{"formula": "an isolated pair of neutral Rb and Pt atoms", "case": "lowest electronic state found, the interaction energy over the bare nuclei's repulsion", "xc": "scalar-relativistic r2SCAN", "remark": "not checked against measurements", "interatomic screening function at 0.8 Å separation": 0.0120, "interatomic screening function at 0.9 Å separation": 0.00827, "interatomic screening function at 1 Å separation": 0.00565}
{"formula": "diamond-cubic germanium", "sg": "Fd3̄m", "case": "substitutional niobium atom", "xc": "HSE06", "remark": "an unsure finite-size correction; spin-orbit coupling matters here, and is left out; less sure for a partly filled d or f shell; a charge may not be stable; this method missed its lab check", "(0/-) charge transition level above the VBM [eV]": 0.45, "(0/-) charge transition level below the CBM [eV]": 0.31, "(-/2-) charge transition level above the VBM [eV]": 0.58, "(-/2-) charge transition level below the CBM [eV]": 0.18}
{"formula": "amorphous In-Zn-O with In:Zn = 1:3", "case": "O atom (bonded to 1 In and 3 Zn at 1.95 to 2.17 Å), defect-free, quenched sample 1", "xc": "HSE06 on r2SCAN geometries", "remark": "such values missed their lab check; a learned potential made the glass", "C_Q(¹⁷O) [MHz]": -1.41}
{"formula": "the reaction RhCl(CO)2* → RhCl(CO)* + CO* on Rh(111) precovered with 7.9 CO per nm²", "case": "1.01 nm² cell", "xc": "harmonic transition-state theory on r2SCAN+rVV10//rev-vdW-DF2", "remark": "the same calculation in rev-vdW-DF2 missed its lab check on clean surfaces' barriers; any barrier to entering the layer is left out; the slab's lower magnetic state isn't used; may be too fast, as any rise to the separated fragments isn't counted", "log10 of the reactive sticking probability at 300 °C, assuming no blocking by the layer": 0.0}